r²SCAN + T-matrix and Boltzmann transport gives interstitial B in diamond-cubic Ge (Fd-3m) (charge -1, no free-carrier scattering, 1e20 defects/cm³) (remark: this method missed its lab check on dopants that give free carriers; rough, as its electronic state depends on the k-points) a mean phonon-defect scattering rate at 0.5 THz (force-constant perturbation only) of 0.17 ns⁻¹, a mean phonon-defect scattering rate at 1 THz (force-constant perturbation only) of 4.3 ns⁻¹, a mean phonon-defect scattering rate at 1.5 THz (force-constant perturbation only) of 75 ns⁻¹, a mean phonon-defect scattering rate at 2 THz (force-constant perturbation only) of 110 ns⁻¹, a mean phonon-defect scattering rate at 3 THz (force-constant perturbation only) of 84 ns⁻¹ and a mean phonon-defect scattering rate at 4 THz (force-constant perturbation only) of 78 ns⁻¹.